Simulation summary

## HfO$_{4}$Zr (Pc), Sc–Sr defect pair (Sc$_{\mathrm{Hf}}$–Sr$_{\mathrm{Hf}}$), polar orthorhombic phase, Hf and Zr in alternate (001) planes, charge 0, spin 1/2, about C1 symmetry, nucleus: Sr with 8 O at 2.32 to 3.12 Å, part of the defect, 2.32 Å from the atom with the most spin
HSE06 results
remark: a lower, rearranged state exists; the isotropic part lacks core polarization
principal HFCC A(⁸⁷Sr), smallest in magnitude: -12.2 MHz
strontium-87 hyperfine tensor eigenvalue with the middle absolute value: -12.2 MHz
⁸⁷Sr hyperfine principal component A$_{zz}$ (largest in magnitude): -34.7 MHz